DFT results

compound  symmetry  system  method  remark  result
diamond cubic Si  Fd-3m  Te on Si's site next to Zn on Si's site, charge +1, spin 1/2, about Cs symmetry, nucleus: Si with 4 Si at 2.36 to 2.37 Å, 3.8 Å from the atom with the most spin, mean of 2 alike  r2SCAN on HSE06 geometries  probably depends on the cell's size  site spin magnetisation (Voronoi-cell integration) 0.025 electrons
m-HfO₂  -  defect pair of substitutional niobium on the hafnium site and a native oxygen interstitial, charge -2, spin 1/2, about C1 symmetry, nucleus: Hf with 7 O at 2.04 to 2.24 Å, 4.14 Å from the atom with the most spin  DD-PBE0 on HSE06 geometries  -  site spin magnetisation (Voronoi-cell integration) 0.002 electrons
cubic Y₂O₃  Ia3̄, cubic  defect pair of substitutional nitrogen on the oxygen site and an yttrium vacancy defect, charge 0, spin 1, on the Y site with 6 O at a mean 2.28 Å, about C1 symmetry, nucleus: Y with 5 O at 2.18 to 2.31 Å and 1 N at 2.75 Å, 2.75 Å from the atom with the most spin  DFT-HSE06  -  site spin magnetisation (Voronoi-cell integration) 0.019 electrons; s-projected spin magnetization within the atom's PAW sphere 0.002 electrons; site-projected net spin of p character (PAW sphere) 0.010 electrons; atomic d spin population ρd (PAW sphere) 0.009 electrons; Nf↑ − Nf↓ in the atom's PAW sphere 0.002 electrons
4H-SiC  -  defect pair of substitutional gallium on the silicon site and fluorine at an interstitial site, 4H polytype, charge -1, spin 1/2, on the hexagonal site of Si, about C1 symmetry, nucleus: Si with 1 F at 1.79 Å and 4 C at 1.89 to 1.94 Å, 1.89 Å from the atom with the most spin  PBEsol on HSE06 geometries  this charge is never the stable one  site spin magnetisation (Voronoi-cell integration) -0.003 electrons
diamond-cubic Ge  Fd-3m  Ag on Ge's site, at the measured lattice, charge -2, spin 1/2, about Cs symmetry, nucleus: Ge with 4 Ge at 2.44 to 2.46 Å, 2.44 Å from the atom with the most spin, mean of 2 alike  r2SCAN on HSE06 geometries  probably depends on the cell's size; sensitive to the k-mesh  site spin magnetisation (Voronoi-cell integration) 0.028 electrons
tetragonal SrTiO3  I4/mcm  Ni on Ti's site, charge -1, spin 1/2, about C1 symmetry, nucleus: Ti with 6 O at 1.89 to 2.04 Å, 3.89 Å from the atom with the most spin  DD-PBE0 on HSE06 geometries  some of the distortion may be the host's own  site spin magnetisation (Voronoi-cell integration) 0.002 electrons
ZrHfO₄  Pc, monoclinic  defect pair of substitutional aluminum on the hafnium site and substitutional lanthanum on the hafnium site, polar orthorhombic phase, Hf and Zr in alternate (001) planes, charge -1, spin 1/2, about C1 symmetry, nucleus: Hf with 7 O at 2.08 to 2.20 Å, 3.55 Å from the atom with the most spin  DD-PBE0 on HSE06 geometries  this charge is never the stable one  site spin magnetisation (Voronoi-cell integration) -0.002 electrons
GaP  -  defect pair of substitutional nitrogen on the phosphorus site and a gallium vacancy defect, charge -2, spin 1/2, about C1 symmetry, nucleus: Ga with 4 P at 2.34 to 2.38 Å, 2.34 Å from the atom with the most spin  r2SCAN on HSE06 geometries  -  site spin magnetisation (Voronoi-cell integration) 0.004 electrons
GaAs  -  substitutional gold on the gallium site, charge +1, spin 3/2, about C3v symmetry, nucleus: Ga with 4 As at 2.45 to 2.46 Å, 4.03 Å from the atom with the most spin, mean of 6 alike  DFT-HSE06  the ground state is unsure  site spin magnetisation (Voronoi-cell integration) 0.016 electrons; s-projected spin magnetization within the atom's PAW sphere -0.002 electrons; site-projected net spin of p character (PAW sphere) 0.009 electrons; atomic d spin population ρd (PAW sphere) 0.009 electrons
hexagonal La₂O₃  P3̄m1, trigonal  defect pair of substitutional hafnium on the lanthanum site and substitutional zirconium on the lanthanum site, charge +1, spin 1/2, about Cs symmetry, nucleus: La with 7 O at 2.38 to 2.89 Å, 3.49 Å from the atom with the most spin, mean of 2 alike  DFT-HSE06  this charge is never the stable one  site spin magnetisation (Voronoi-cell integration) 0.099 electrons; s-projected spin magnetization within the atom's PAW sphere 0.001 electrons; site-projected net spin of p character (PAW sphere) 0.004 electrons; atomic d spin population ρd (PAW sphere) 0.039 electrons; Nf↑ − Nf↓ in the atom's PAW sphere 0.010 electrons
GaN  -  substitutional niobium on the gallium site, charge 0, spin 1, about C3v symmetry, nucleus: Nb with 4 N at 2.06 to 2.16 Å, part of the defect and with the most spin  PBEsol on HSE06 geometries  -  site spin magnetisation (Voronoi-cell integration) 1.335 electrons